First-principles data

HISS run on Al on Si's site with added H near the interface of nitrided SiO2 on the polar faces of 4H-SiC, 3.1 Å into the 4H-SiC from interface 1, the Si face, (0001), of 4H-SiC against nitrided SiO2 (remark: one site in one model; not checked against measurements) finished: binding energy (positive if bound) relative to a free H atom (charge 0 before and after) = 3.57 eV, binding energy (positive if bound) relative to a free H atom (Fermi level at the VBM of 4H-SiC) = 3.57 eV, binding energy (positive if bound) relative to a free H atom (Fermi level at mid-gap of 4H-SiC) = 1.99 eV, binding energy (positive if bound) relative to a free H atom (Fermi level at the CBM of 4H-SiC) = 0.15 eV
HISS run on V_O + H near the interface of a-SiO2 on a-InGaZnO4 (model 2), within non-crystalline SiO2, 1.8 Å from interface no. 2 (remark: one site in one model; the passivant doesn't stay bonded at the defect; its depth differs with its charge; not checked against measurements) finished: binding energy (positive if bound) relative to a free H atom (Fermi level at the VBM of amorphous InGaZnO4) = 5.31 eV, binding energy (positive if bound) relative to a free H atom (Fermi level at mid-gap of amorphous InGaZnO4) = 3.53 eV
HISS run on O vacancy with added H near the amorphous HfO2/amorphous In3GaZn2O8 interface, within non-crystalline In3GaZn2O8, 1.2 Å from interface no. 1 (remark: one site in one model; the defect moves or rebonds away from this site; a lower structure may be missing; the passivant doesn't stay bonded at the defect; not checked against measurements) finished: binding energy (positive if bound) relative to a free H atom (charge +2 before and after) = 2.00 eV, binding energy (positive if bound) relative to a free H atom (Fermi level at mid-gap of amorphous In3GaZn2O8) = 2.00 eV
HISS run on an O vacancy with added H near the interface of amorphous HfO2 on amorphous InGa3Zn2O8, 0.7 Å into the amorphous InGa3Zn2O8 from interface 1 (remark: one site in one model; a nearby site is lower; a lower state of another sort isn't counted; a lower structure may be missing; the passivant doesn't stay bonded at the defect; not checked against measurements) finished: binding energy (positive if bound) relative to a free H atom (charge +2 before and after) = 1.46 eV
HISS run on Si dangling bond (backed by two O and one Ge) with added H near the interface of SiO2 on Ge(001), within non-crystalline SiO2, 1.1 Å from interface no. 2 (remark: one site in one model; a lower structure may be missing; the same calculation in HSE06 missed its lab check) finished: binding energy (positive if bound) relative to a free H atom (Fermi level at the VBM of Ge) = 2.52 eV, binding energy (positive if bound) relative to a free H atom (Fermi level at mid-gap of Ge) = 2.99 eV, binding energy (positive if bound) relative to a free H atom (Fermi level at the CBM of Ge) = 3.45 eV
HISS run on threefold-coordinated Ge site (two Ge neighbors, one O neighbor) with H added to its dangling bond near the Al2O3/Ge(001) boundary, interface 1 (Al2O3 on the upper Ge(001) face), 0.8 Å into the Ge (remark: one site in one model; a lower structure may be missing; not checked against measurements) finished: binding energy (positive if bound) relative to a free H atom (charge 0 before and after) = 3.20 eV, binding energy (positive if bound) relative to a free H atom (Fermi level at the VBM of Ge) = 3.20 eV, binding energy (positive if bound) relative to a free H atom (Fermi level at mid-gap of Ge) = 3.05 eV, binding energy (positive if bound) relative to a free H atom (Fermi level at the CBM of Ge) = 2.58 eV
HISS run on O vacancy with added H near the interface of orthorhombic Hf0.5Zr0.5O2(100) on amorphous SiO2, 0.3 Å from interface 1, on the orthorhombic Hf0.5Zr0.5O2 side (remark: one site in one model; the passivant doesn't stay bonded at the defect; includes a wider rearrangement of the stack; its depth differs with its charge; not checked against measurements) finished: binding energy (positive if bound) relative to a free H atom (Fermi level at the VBM of orthorhombic Hf0.5Zr0.5O2) = 6.65 eV, binding energy (positive if bound) relative to a free H atom (Fermi level at mid-gap of orthorhombic Hf0.5Zr0.5O2) = 3.43 eV
HSE06 run on an N dangling bond (backed by three Ga) with added H near the interface of Si3N4 on the polar faces of Al0.25Ga0.75N, 1.0 Å into the Al0.25Ga0.75N from interface 2, the N face, (000-1), of Al0.25Ga0.75N against Si3N4 (remark: one site in one model; a lower structure may be missing; not checked against measurements) finished: binding energy (positive if bound) relative to a free H atom (charge 0 before and after) = 4.73 eV, binding energy (positive if bound) relative to a free H atom (Fermi level at the VBM of Al0.25Ga0.75N) = 4.73 eV, binding energy (positive if bound) relative to a free H atom (Fermi level at mid-gap of Al0.25Ga0.75N) = 4.46 eV, binding energy (positive if bound) relative to a free H atom (Fermi level at the CBM of Al0.25Ga0.75N) = 2.60 eV
HISS run on Sn_Ga with added H near the a-Al2O3/a-InGa3Zn2O8 interface, within non-crystalline InGa3Zn2O8, 6.3 Å from interface no. 1 (remark: one site in one model; includes a wider rearrangement of the stack; its depth differs with its charge; not checked against measurements) finished: binding energy (positive if bound) relative to a free H atom (Fermi level at the VBM of amorphous InGa3Zn2O8) = 6.40 eV, binding energy (positive if bound) relative to a free H atom (Fermi level at mid-gap of amorphous InGa3Zn2O8) = 4.50 eV, binding energy (positive if bound) relative to a free H atom (Fermi level at the CBM of amorphous InGa3Zn2O8) = 2.59 eV
HSE06 run on complex of hydrogen with silicon-site indium close to where SiO2 meets (001)-oriented Si, located in Si, interface 1 at a distance of 3.6 Å (remark: one site in one model; not checked against measurements) finished: binding energy (positive if bound) relative to a free H atom (charge 0 before and after) = 2.41 eV, binding energy (positive if bound) relative to a free H atom (Fermi level at the VBM of Si) = 2.41 eV, binding energy (positive if bound) relative to a free H atom (Fermi level at mid-gap of Si) = 2.08 eV, binding energy (positive if bound) relative to a free H atom (Fermi level at the CBM of Si) = 1.51 eV
r2SCAN run on Al_In with added H near the a-Al2O3/a-In3GaZn2O8 interface, within non-crystalline In3GaZn2O8, 6.6 Å from interface no. 1 (remark: one site in one model; not checked against measurements) finished: binding energy (positive if bound) relative to a free H atom (Fermi level at the VBM of amorphous In3GaZn2O8) = 4.71 eV, binding energy (positive if bound) relative to a free H atom (Fermi level at mid-gap of amorphous In3GaZn2O8) = 4.12 eV, binding energy (positive if bound) relative to a free H atom (Fermi level at the CBM of amorphous In3GaZn2O8) = 3.53 eV
HISS run on Si_3≡Si• + H near the HfO2/Si(001) interface, 0.7 Å above the lower Si(001)/HfO2 interface, in the Si, interface 2 (remark: one site in one model; a lower structure may be missing; the same calculation in HSE06 missed its lab check) finished: binding energy (positive if bound) relative to a free H atom (charge 0 before and after) = 3.50 eV, binding energy (positive if bound) relative to a free H atom (Fermi level at the VBM of Si) = 3.47 eV, binding energy (positive if bound) relative to a free H atom (Fermi level at mid-gap of Si) = 3.10 eV, binding energy (positive if bound) relative to a free H atom (Fermi level at the CBM of Si) = 2.40 eV
HSE06 run on N dangling bond (backed by three Al) with added H near the interface of Al2O3 on Al0.25Ga0.75N(0001), interface 2 (Al2O3 on N-polar Al0.25Ga0.75N(000-1)), 1.3 Å into the Al0.25Ga0.75N (remark: one site in one model; a lower structure may be missing; not checked against measurements) finished: binding energy (positive if bound) relative to a free H atom (charge 0 before and after) = 4.82 eV, binding energy (positive if bound) relative to a free H atom (Fermi level at the VBM of Al0.25Ga0.75N) = 4.16 eV, binding energy (positive if bound) relative to a free H atom (Fermi level at mid-gap of Al0.25Ga0.75N) = 4.47 eV, binding energy (positive if bound) relative to a free H atom (Fermi level at the CBM of Al0.25Ga0.75N) = 2.61 eV
HISS run on near-interface O dangling-bond defect (O bonded to two Hf) with additional H in a-HfO2/monolayer WS2, within non-crystalline HfO2, 1.2 Å from interface no. 1 (remark: one site in one model; a lower structure may be missing; not checked against measurements) finished: binding energy (positive if bound) relative to a free H atom (charge 0 before and after) = 5.11 eV, binding energy (positive if bound) relative to a free H atom (Fermi level at the VBM of monolayer WS2) = 5.11 eV, binding energy (positive if bound) relative to a free H atom (Fermi level at mid-gap of monolayer WS2) = 4.19 eV, binding energy (positive if bound) relative to a free H atom (Fermi level at the CBM of monolayer WS2) = 3.11 eV
r2SCAN run on As dangling bond (backed by one Al, one Ga and one In) with added H near the interface of Al2O3 on As-terminated In0.5Ga0.5As(001), interface 2: In0.5Ga0.5As(001)/Al2O3, lower In0.5Ga0.5As face, As termination, 0.8 Å into In0.5Ga0.5As (remark: one site in one model; the carrier is trapped on other atoms nearby; a lower structure may be missing; not checked against measurements) finished: binding energy (positive if bound) relative to a free H atom (charge 0 before and after) = 2.71 eV
r2SCAN run on O vacancy with added H near the amorphous Al2O3/amorphous InGaZnO4 interface, within non-crystalline Al2O3, 5.1 Å from interface no. 2 (remark: one site in one model; not checked against measurements) finished: binding energy (positive if bound) relative to a free H atom (charge +1 before and after) = 3.62 eV
r2SCAN run on a Ge dangling bond (backed by two Si and one Ge) with added H near the interface of SiO2 on relaxed Si0.75Ge0.25(001), 0.9 Å into the Si0.75Ge0.25 from interface 1 (remark: one site in one model; a lower structure may be missing; the same calculation in HSE06 missed its lab check) finished: binding energy (positive if bound) relative to a free H atom (charge 0 before and after) = 3.30 eV, binding energy (positive if bound) relative to a free H atom (Fermi level at the VBM of Si0.75Ge0.25) = 3.30 eV, binding energy (positive if bound) relative to a free H atom (Fermi level at mid-gap of Si0.75Ge0.25) = 3.23 eV, binding energy (positive if bound) relative to a free H atom (Fermi level at the CBM of Si0.75Ge0.25) = 2.89 eV
r2SCAN run on dangling bond on twofold Si-coordinated N with H added near the Si3N4/Si(001) interface, within non-crystalline Si3N4, 3.4 Å from interface no. 1 (remark: one site in one model; a lower structure may be missing; not checked against measurements) finished: binding energy (positive if bound) relative to a free H atom (Fermi level at the VBM of Si) = 3.93 eV, binding energy (positive if bound) relative to a free H atom (Fermi level at mid-gap of Si) = 3.55 eV, binding energy (positive if bound) relative to a free H atom (Fermi level at the CBM of Si) = 3.17 eV
HISS run on Si dangling bond (backed by three N) with added H near the interface of SiO2 on Si3N4, within non-crystalline Si3N4, 6.8 Å from interface no. 1 (remark: one site in one model; a nearby site is lower; a lower state of another sort isn't counted; a lower structure may be missing; not checked against measurements) finished: binding energy (positive if bound) relative to a free H atom (charge 0 before and after) = 3.89 eV
HISS run on an O vacancy with added H near the interface of Al2O3 on GaN(0001), 0.8 Å into the amorphous Al2O3 from interface 1, the Ga face, (0001), of GaN against Al2O3 (remark: one site in one model; a lower structure may be missing; not checked against measurements) finished: binding energy (positive if bound) relative to a free H atom (Fermi level at mid-gap of GaN) = 3.05 eV
r2SCAN run on hydrogen-decorated oxygen vacancy close to the a-Al2O3/bixbyite-In2O3(001) interface, 4.7 Å past interface 1 into the bixbyite In2O3 (remark: one site in one model; the passivant doesn't stay bonded at the defect; its depth differs with its charge; not checked against measurements) finished: binding energy (positive if bound) relative to a free H atom (Fermi level at the VBM of bixbyite In2O3) = 3.83 eV, binding energy (positive if bound) relative to a free H atom (Fermi level at mid-gap of bixbyite In2O3) = 2.99 eV
r2SCAN run on O vacancy with added H near the amorphous HfO2/amorphous InGaZn4O7 interface, within non-crystalline InGaZn4O7, 0.9 Å from interface no. 2 (remark: one site in one model; the passivant doesn't stay bonded at the defect; includes a wider rearrangement of the stack; not checked against measurements) finished: binding energy (positive if bound) relative to a free H atom (charge +1 before and after) = 3.78 eV
r2SCAN run on Si dangling bond (backed by two N and one O) with added H near the interface of Si2N2O on Si(001), within non-crystalline Si2N2O, 3.5 Å from interface no. 1 (remark: one site in one model; a lower structure may be missing; not checked against measurements) finished: binding energy (positive if bound) relative to a free H atom (charge 0 before and after) = 4.09 eV, binding energy (positive if bound) relative to a free H atom (Fermi level at the VBM of Si) = 4.09 eV, binding energy (positive if bound) relative to a free H atom (Fermi level at mid-gap of Si) = 4.09 eV, binding energy (positive if bound) relative to a free H atom (Fermi level at the CBM of Si) = 4.09 eV
HSE06 run on N on Si's site with added H near the interface of Al2O3 on Si(001), 3.5 Å into the Si from interface 1, the upper (001) face of Si against Al2O3 (remark: one site in one model; includes a wider rearrangement of the stack; the passivant doesn't stay bonded at the defect; not checked against measurements) finished: binding energy (positive if bound) relative to a free H atom (Fermi level at the VBM of Si) = 2.56 eV
HISS run on N on Si's site with added H near the interface of HfO2/SiO2 on Si0.75Ge0.25(001) strained to Si, 2.7 Å beneath interface 1 in Si0.75Ge0.25, upper (001) Si0.75Ge0.25–SiO2 interface (remark: one site in one model; not checked against measurements) finished: binding energy (positive if bound) relative to a free H atom (charge 0 before and after) = 3.16 eV, binding energy (positive if bound) relative to a free H atom (Fermi level at the VBM of Si0.75Ge0.25) = 3.16 eV, binding energy (positive if bound) relative to a free H atom (Fermi level at mid-gap of Si0.75Ge0.25) = 3.16 eV, binding energy (positive if bound) relative to a free H atom (Fermi level at the CBM of Si0.75Ge0.25) = 2.84 eV
r2SCAN run on Ti_In with added H near the a-HfO2/a-In2O3 interface, within non-crystalline In2O3, 3.0 Å from interface no. 1 (remark: one site in one model; not checked against measurements) finished: binding energy (positive if bound) relative to a free H atom (charge +2 before and after) = 4.71 eV, binding energy (positive if bound) relative to a free H atom (Fermi level at the VBM of amorphous In2O3) = 4.72 eV, binding energy (positive if bound) relative to a free H atom (Fermi level at mid-gap of amorphous In2O3) = 4.38 eV, binding energy (positive if bound) relative to a free H atom (Fermi level at the CBM of amorphous In2O3) = 3.82 eV
HISS run on Si_Zn with added H near the a-Al2O3/a-InGaZn4O7 interface, within non-crystalline InGaZn4O7, 2.6 Å from interface no. 1 (remark: one site in one model; includes a wider rearrangement of the stack; not checked against measurements) finished: binding energy (positive if bound) relative to a free H atom (Fermi level at the VBM of amorphous InGaZn4O7) = 5.13 eV, binding energy (positive if bound) relative to a free H atom (Fermi level at mid-gap of amorphous InGaZn4O7) = 3.43 eV